Calculated properties

amorphous indium zinc oxide with an atomic In:Zn ratio of 1:3, O atom (bonded to 2 In and 2 Zn; 3.16 Å from the defect) at an O vacancy (charge +2; the missing O was bonded to 3 In and 1 Zn; nearest metals In at 2.0 Å, Zn at 2.3 Å, In at 2.4 Å, In at 2.7 Å and In at 3.5 Å)
functional: r2SCAN meta-GGA
remark: not checked against measurements; a learned potential made the glass; includes a lasting rearrangement of the glass; without the cell's charged background, about 0.2 eV higher per unit of positive charge; with the core hole its sign may differ
O 1s binding energy shift without final-state effects, relative to the O average in the defect-free film: -0.06 eV
ΔE_B(O 1s, initial state) with respect to the same site in the defect-free cell: -0.01 eV

a-InGaZnO4 model prepared by cooling at 270 K/ps, H atom (neighbours Ga at 1.53 Å (which has 3 O); nearest O at 2.58 and 2.63 Å) at an O vacancy with one H 4.6 Å away (charge +1; as H on metal; the missing O was bonded to 1 In and 3 Zn; the metals nearest to the vacant site are Zn at 1.9 Å, Zn at 2.3 Å, In at 2.6 Å, Zn at 2.9 Å and Ga at 3.2 Å)
functional: HSE06 on r²SCAN geometries
remark: such values missed their lab check, which had only other elements; a learned potential made the glass; includes a lasting rearrangement of the glass
NQCC C_Q for ²H: 0.090 MHz
quadrupolar asymmetry: 0.01

Ge(111):H (1 H per top Ge), etch step (*Ge)GeF3 + H2O(g) → *GeH + GeF3(OH)(g) (H2O breaking the last Ge-Ge back bond; once the site has reacted with 2 HF), 1.25 nm² cell
functional: HSE06-D3(BJ)//r²SCAN+rVV10
remark: r2SCAN+rVV10 missed its lab check on barriers; its electronic state is in doubt; may include the relief of strain in an etched pit
activation energy of the reverse reaction starting from the adsorbed products: 2.04 eV

gallium nitride, Co_Ga, charge +1, spin 5/2, about C3v symmetry, nucleus: Ga with 4 N at 1.94 to 1.99 Å, 3.2 Å from the atom with the most spin, mean of 3 alike
functional: HSE06 hybrid DFT
⁶⁹Ga quadrupolar coupling constant C_Q: 16.9 MHz
η_EFG: 0.02
net spin within the atom's Voronoi cell: 0.010 electrons
atomic p spin population ρ_p (PAW sphere): 0.006 electrons
d-projected spin magnetization within the atom's PAW sphere: 0.006 electrons

amorphous In-Ga-Zn oxide (In:Ga:Zn = 3:1:1), In atom (bonded to 6 O; 3.73 Å from the defect) at an O vacancy holding one H (charge +1; as H on metal; the missing O was bonded to 4 In; nearest metals In at 2.1 Å, In at 2.2 Å, In at 2.6 Å, In at 2.6 Å and In at 3.7 Å)
functional: r2SCAN meta-GGA
remark: not checked against measurements; a learned potential made the glass; without the cell's charged background, about 0.2 eV higher per unit of positive charge; with the core hole its sign may differ
In 1s binding energy shift without final-state effects, relative to the In average in the defect-free film: 0.19 eV
ΔE_B(In 1s, initial state) with respect to the same site in the defect-free cell: 0.13 eV

amorphous indium zinc oxide with an atomic In:Zn ratio of 5:1, O atom (neighbours In at 2.04 Å (which has 5 O), In at 2.12 Å (5 O), In at 2.27 Å (6 O), Zn at 2.35 Å (5 O); 2.58 Å from the defect) at an O vacancy (charge +2; the missing O was bonded to 3 In and 1 Zn; nearest metals Zn at 2.1 Å, In at 2.4 Å, In at 2.5 Å, In at 2.6 Å and In at 3.1 Å)
functional: r2SCAN meta-GGA
remark: such values missed their lab check; a learned potential made the glass
¹⁷O QCC (C_Q): -3.80 MHz
quadrupolar asymmetry: 0.64

gallium phosphide, Si_Ga–Si_Ga pair, charge +1, spin 1/2, about C2v symmetry, nucleus: Ga with 4 P at 2.36 to 2.37 Å, 6.69 Å from the atom with the most spin, mean of 2 alike
functional: HSE06 hybrid DFT
remark: the isotropic part lacks core polarization
isotropic hf interaction constant a of ⁶⁹Ga: 8.54 MHz
⁶⁹Ga anisotropic hyperfine parameter b (A∥ = a + 2b): 0.19 MHz

gas-phase reaction MoCp2 + Si(NH2)(OSiH3)3 → MoH(NHSi(OSiH3)3)Cp2, second reactant: a molecular model of an amino group on oxide; surface modeled: silicon oxynitride
functional: PW6B95-D3(BJ)//ωB97X-D3(BJ)
remark: not checked against measurements
activation enthalpy at 298 K relative to the separated reactants on the singlet surface: 19.4 kJ mol⁻¹

bare (010) β-Ga2O3, C atom (in C4H10Al; bonded to 2 H, C and Al, and to Ga of the surface) of reacted AlEt3 (split into C4H10Al (on Ga and O) and C2H5 (on Ga)), coverage 0.73 per nm²
functional: r²SCAN ΔSCF on r²SCAN+rVV10 geometries
remark: not checked against measurements; the surface is metastable, as it has a lower form; other products may be lower
C 1s CLS (ref. C bonded to 2 H, C and Al in AlEt3 gas): 1.24 eV
C 1s ΔBE (initial state) relative to C bonded to Al, C and 2 H in gaseous AlEt3: 2.63 eV
final-state relaxation contribution to the C 1s XPS shift relative to C bonded to 2 H, C and Al in the gas-phase AlEt3 molecule: -1.39 eV

cubic cobalt disilicide [Fm-3m, cubic], additional atom of iridium, having taken the site of one Co, which it pushed off
functional: LAK + defect scattering theory
remark: not checked against measurements; less reliable, as a host atom has left its site
residual resistivity per atomic percent in the dilute limit: 7.87 μΩ cm per at.%

additional He atom in a-WN, in one cell, at the most stable site, with nearby atoms N 2.33, N 2.40, N 2.44, W 2.45, N 2.48, N 2.60, N 2.63, N 2.64, W 2.93, W 2.98, W 3.07, W 3.07, W 3.12 Å away
functional: r2SCAN meta-GGA
remark: a learned potential made the glass
wavenumber of the lowest of three localised helium modes in a rigid host: 273 cm-1
He local vibrational mode (LVM) frequency (middle of three, fixed host): 400 cm-1
highest of the three normal-mode frequencies of helium in a rigid host: 521 cm-1

interstitial Si in amorphous Mo2C, relaxed from the largest voids, mean over sites
functional: r2SCAN meta-GGA
remark: not checked against measurements; a learned potential made the glass
solution energy relative to bulk Si: 0.51 eV

initially bare Si0.5Ge0.5(100), with buckled dimers (p(2×2)), after adsorbing 13.1 O per nm², reaction 1/2 O2(g) → O(surface), 1.23 nm² cell
functional: r²SCAN+rVV10
remark: this method missed its lab check on metals; a rebuilt layer, which a real surface needn't reach; one random arrangement of the alloy
cumulative average reaction energy up to this coverage, starting from zero: -4.20 eV
mean ΔE_rxn from 9.8 nm⁻² up to this coverage: -4.21 eV

a parallel bilayer of MoS2 sliding from AbA BcB to AbA CaC stacking, under a vertical pressure of 8 GPa, sites lettered from the bottom, anions in capitals
functional: rev-vdW-DF2
remark: not checked against measurements; this method probably binds layers somewhat too strongly
potential energy barrier for sliding one layer over the other: 60.77 meV per unit cell
areal sliding energy barrier: 7.014 meV/Å^2

the reaction CH3CH2OH* → CH2CH2OH* + H* on Rh(111) precovered with 9.9 F per nm², 1.01 nm² cell
functional: harmonic transition-state theory on rev-vdW-DF2
remark: this method missed its lab check on clean surfaces' barriers
log10 of the forward rate constant in s⁻¹ at 200 °C: 4.4
log10 of the forward rate constant in s⁻¹ at 300 °C: 5.7
log10 of the forward rate constant in s⁻¹ at 400 °C: 6.6
log₁₀(k_−1/s⁻¹), reverse step, per site with θ = 1 for each reacting adsorbate, T = 300 °C: 10.2

atomic Al adsorbed on Al-terminated Al3Ti(110) precovered with 5.7 Al(CH3) per nm², 1.4 nm² cell
functional: RPBE//rev-vdW-DF2
remark: the same calculation in rev-vdW-DF2 missed its lab check on clean surfaces; the layer rearranges into a lower form than its reference; the search may have missed a lower arrangement of the layer
formation energy relative to the Al bulk phase: -0.08 eV
E_ads − E_ads(clean surface), positive if weaker: -0.11 eV

diamond(100)-(2×1), with one H on each dimer atom, after replacing 15.8 H per nm² by Br, 1.01 nm² cell
functional: r²SCAN+rVV10
remark: a rebuilt layer, which a real surface needn't reach; from a provisional projection
bond-averaged Br-C ICOHP for added Br atoms with C coordination number 1: -6.67 eV
avg. Br-C bond order from ICOBI, added Br on 1 C: 0.93

reaction AlI3* → AlI2* + I* on Al-terminated θ-CuAl2(001) precovered with 1.1 iPr-amd per nm², 1.83 nm² cell, iPr-amd: N,N'-diisopropylacetamidinate
functional: harmonic transition-state theory on optB88-vdW//rev-vdW-DF2
remark: the same calculation in rev-vdW-DF2 missed its lab check on clean surfaces' barriers; the surface itself rearranges; the layer rearranges into a higher form than its reference, and a lower one may exist; may be too fast, as any rise to the separated fragments isn't counted
log10 of the forward rate constant in s⁻¹ at 200 °C: 10.1
log10 of the forward rate constant in s⁻¹ at 300 °C: 10.6
log10 of the forward rate constant in s⁻¹ at 400 °C: 10.9
log10 of the unblocked reaction probability per gas-surface encounter at 300 °C (no blocking by the layer): 0.0

gas-phase dissociative ionization e⁻ + TaCl3(NMe2) → TaCl3⁺ + NMe2 + 2 e⁻
functional: CCSD(T)//ωB97X-D3(BJ)
remark: not checked against measurements
thermochemical threshold E_th(0 K): 11.41 eV

galena (lead sulfide), Pd_i, with the pure elements as reservoirs
functional: HSE06 hybrid DFT
remark: a lower state may be missing; a hybrid suits this metal reservoir poorly; not checked against measurements
E_form (E_F at midgap): 0.69 eV
most stable charge state with the Fermi level at midgap: 0.00 e
ΔE_f(q = 0) with the Fermi energy at the VBM: 0.69 eV

amorphous indium gallium zinc oxide with an atomic ratio of In:Ga:Zn = 2:3:1, Zn atom (bonded to 3 O and 1 H; to 4 O without the defect; 1.68 Å from the defect) at an O vacancy holding one H (charge +1; as H on metal; the missing O was bonded to 1 In, 1 Ga and 2 Zn; nearest metals Zn at 1.9 Å, Zn at 2.0 Å, Ga at 2.1 Å, In at 2.4 Å and In at 3.3 Å)
functional: r2SCAN meta-GGA
remark: not checked against measurements; a learned potential made the glass; without the cell's charged background, about 0.2 eV higher per unit of positive charge; with the core hole its sign may differ
Zn 1s binding energy shift without final-state effects, relative to the Zn average in the defect-free film: 0.63 eV
ΔE_B(Zn 1s, initial state) with respect to the same site in the defect-free cell: 0.77 eV

tetragonal Os2Al3 [I4/mmm, tetragonal], freestanding [110]-oriented nanowire, 0.44 nm in diameter,, 5 atoms per repeat, as Al3Os2
functional: r2SCAN meta-GGA
remark: partly reconstructed from the ideal cut; magnetic here, unlike the bulk, perhaps spuriously
Fermi-level DOS per atom: 0.180 states/(eV atom)

amorphous indium gallium oxide with an atomic In:Ga ratio of 1:1, Ga atom (with a share of the trapped electrons; neighbours O at 1.90, 1.90 and 2.00 Å; nearest metal Ga at 2.55 Å; 1.46 Å from the defect) at an O vacancy (charge 0; the missing O was bonded to 1 In and 2 Ga; nearest metals Ga at 1.5 Å, Ga at 1.7 Å, In at 2.3 Å, In at 3.5 Å and In at 3.6 Å)
functional: LAK ΔSCF on r²SCAN geometries
remark: not checked against measurements; a learned potential made the glass
ΔBE(Ga 2p) relative to the Ga mean in the defect-free film: -0.66 eV

quartz (silica) [P3221, trigonal], Ge_Si–Ga_Si pair, charge +1, spin 1, about C1 symmetry, nucleus: O with 1 Si at 1.70 Å and 1 Ga at 1.90 Å, 2.84 Å from the atom with the most spin
functional: HSE06 hybrid DFT
a_iso(¹⁷O): -24.5 MHz
A_dip(¹⁷O) (A∥ = A_iso + 2A_dip): -60.0 MHz
¹⁷O C_Q: -12.3 MHz
η_EFG: 0.68
net spin within the atom's Voronoi cell: 0.792 electrons
s-projected spin magnetization within the atom's PAW sphere: 0.012 electrons